Simulation summary

- HfZr5P6 [C2/m], W substituting for Zr (site 3 of 3), 1 in 15: DFT-PBEsol electronic density of states near the Fermi level (within about 0.4 eV) 0.509 states/eV per atom
- Ga3Pt4Sr2As [C222], Ni_Pt (site 1 of 3), site fraction 1/12: DFT-PBEsol (remark: doubtful: the cells may differ in a second way, such as a distortion that only some of them made, so their differences needn't come from the stated change) electronic density of states near the Fermi level (within about 0.4 eV) 0.443 states/eV per atom